Computed values

| Formula | Case | Functional | Remark | Vacuum-level shift ΔE_vac from the unmodified surface, with the slab-interior potential as reference [eV] |
|---|---|---|---|---|
| originally adsorbate-free amorphous HfO2 following oxygen-to-fluorine exchange (2.5 O removed per nm², 2 F added per O removed) | 1.20 nm^2 surface supercell | rev-vdW-DF2//r2SCAN+rVV10 | a rebuilt layer, which a real surface needn't reach; one patch of a glass that a learned potential made | 0.16 |
| Si(110), each top Si atom capped by one H, after adsorption of 3.2 HF nm⁻² | 1.25 nm^2 surface supercell | r2SCAN+rVV10 | a rebuilt layer, which a real surface needn't reach; this method missed its lab check on level shifts | 0.39 |
| (10-10) face of wurtzite-phase ZnO, initially adsorbate-free, following hydrogen uptake of 8.9 atoms/nm² | 1.34 nm^2 surface supercell | rev-vdW-DF2//r2SCAN+rVV10 | - | 0.42 |
| a rearranged form of fluorinated monoclinic ZrO2(-111), with F, after replacing 4.5 O per nm² by 2 F each | 1.33 nm² cell | r2SCAN+rVV10 | a rebuilt layer, which a real surface needn't reach | -0.61 |
| hydroxylated h-La2O3(0001) (rearranged, surface OH) after OH → Br substitution at 2.5 nm⁻² | 1.20 nm^2 surface supercell | HSE06//r2SCAN+rVV10 | a rebuilt layer, which a real surface needn't reach | 1.47 |
| fluorinated rutile SnO2(110) surface (4.7 terminal and 4.7 bridging F per nm²) after adsorption of 1.6 HF per nm² | 1.29 nm^2 surface supercell | RPBE//r2SCAN+rVV10 | sensitive to the slab's thickness | 0.00 |
| initially adsorbate-free β-Ga2O3(010) surface in a rearranged configuration, at an adsorbed HCl loading of 0.7/nm² | 1.37 nm^2 surface supercell | HSE06//r2SCAN+rVV10 | a rebuilt layer, which a real surface needn't reach | -0.22 |
| initially clean InP(110) with 6.1 adsorbed HBr molecules per nm² | 1.47 nm^2 surface supercell | rev-vdW-DF2//r2SCAN+rVV10 | a rebuilt layer, which a real surface needn't reach; r2SCAN+rVV10 missed its lab check on level shifts | 1.48 |
| initially bare AlN(10-10), after adsorbing 2.2 F per nm² | 0.93 nm² cell | HSE06//r2SCAN+rVV10 | - | 1.19 |
| originally adsorbate-free amorphous Al2O3 following oxygen-to-fluorine exchange (7.2 O removed per nm², 2 F added per O removed) | 1.11 nm^2 surface supercell | RPBE//r2SCAN+rVV10 | a rebuilt layer, which a real surface needn't reach; one patch of a glass that a learned potential made; the slab may be too thin | 1.05 |
| Si0.5Ge0.5(100)-(2×1), with one H on each dimer atom, after replacing 4.9 H per nm² by Br | 1.23 nm^2 surface supercell | rev-vdW-DF2//r2SCAN+rVV10 | one random arrangement of the alloy; r2SCAN+rVV10 missed its lab check on level shifts | 0.80 |
| initially bare anatase TiO2(101), after replacing 3.4 O per nm² by S | 1.16 nm^2 surface supercell | RPBE//r2SCAN+rVV10 | - | 0.61 |
| initially bare α-MoO3(010), after replacing 7.0 O per nm² by 2 F each | 1.29 nm² cell | rev-vdW-DF2//r2SCAN+rVV10 | a rebuilt layer, which a real surface needn't reach; the slab may be too thin | -1.73 |
| Si3N4(0001) (β phase, starting termination 6.0 F/nm² and 6.0 NH/nm², then N → 3 F at 0.7 sites/nm²) | 1.50 nm^2 surface supercell | rev-vdW-DF2//r2SCAN+rVV10 | a rebuilt layer, which a real surface needn't reach | 0.21 |
| initially clean MgO(100) with 0.7 adsorbed HCl molecules per nm² | 1.41 nm^2 surface supercell | rev-vdW-DF2//r2SCAN+rVV10 | - | 0.85 |
| a rearranged form of amorphous InGaZnO4 with OH, after replacing 3.4 OH per nm² by F | 1.16 nm² cell | RPBE//r2SCAN+rVV10 | one patch of a glass that a learned potential made | 0.91 |